formula  symmetry  system  theory  quadrupole coupling eQVzz/h of ²⁷Al [MHz]  net spin on the atom (in its Voronoi cell) [electrons]
wurtzite aluminum nitride  No. 186  H_i–Ti_Al pair, charge -2, spin 1, about Cs symmetry, nucleus: Al with 4 N at 1.83 to 1.91 Å, 3.23 Å from the atom with the most spin, mean of 2 alike  r2SCAN on HSE06 geometries  -5.03  0.005
corundum (alumina)  -  Hf_Al–Hf_Al pair, charge -1, spin 1/2, about Ci symmetry, nucleus: Al with 6 O at 1.85 to 1.99 Å, 3.57 Å from the atom with the most spin, mean of 2 alike  DD-PBE0 on HSE06 geometries  -4.18  0.002